Computed values

Formula	Space group	Case	Theory	Remark	Substitution energy [eV]
trigonal C₃Hf₂V	P3̄m1	nitrogen substitutional on carbon (N_C) (next to 3 Hf and 3 V), 1 in 12	HSE06 hybrid DFT	doubtful: it includes the strain energy of another functional's geometry	-1.6
rhombohedral BiLa₆O₁₂	R3̄	fluorine substitutional on oxygen (F_O) (next to 1 Bi), 1 in 24	r2SCAN meta-GGA	-	-3.5
NbSi3C4	Pm	P substituting for C (site 1 of 8), 1 in 16	mBEEF	doubtful: it includes the strain energy of another functional's geometry	1.6
tetragonal AsGa₄PSb₂	I4̄	sulfur substitutional on phosphorus (S_P), 1 in 4	r2SCAN meta-GGA	-	0.5